DFT results

## Si3Se4 in C2/m
GGA-PBEsol results
N(E) within ~0.2 eV of E$_F$: 0.297 states/eV per atom

## triclinic copper(II) tungstate in #2, +1% uniaxial deformation along [001]
vdW-DF-C09 results
N(E) within ~0.4 eV of E$_F$: 0.396 states/eV per atom

## Hg$_3$Mg$_2$S$_5$ in #119
PBEsol+D3(BJ) results
remark: doubtful: it relaxed to a cell whose proportions differ from the given one's by over 8%
heat of formation: -0.91 eV/atom

## NbSi$_2$TaY$_2$ in #115
HSE03 results
cell volume per atom: 20.7 Å³ per atom